Calculated properties

* RuFeTe4 (P2/m): MACE-MPA-0 (machine-learned potential) K0 92 GPa
* WO3 (#221): DFT (PBE) K0 234 GPa [lab value: WO3 (P21/c): bulk modulus = 27 GPa]
* ordered Hf0.5Ti0.5N (#187): PET-OMAD-S (machine-learned potential) K0 243 GPa
* Cd3Mg3SSe5 (#156): SevenNet-l3i5+D3(BJ) (machine-learned potential) K0 50 GPa
* BeCd2Te3 (#156): DFT (PBEsol) K0 45 GPa
* PbSi3Ge4 (#38): DFT (PBE) K0 55 GPa
* Ba3Fe2O6 (#139): PET-OMat-S (machine-learned potential) K0 92 GPa
* Sr2ZrSnO6 (#225), keeping the Ba2ZrSnO6 lattice: MACE-MPA-0 (machine-learned potential) K0 118 GPa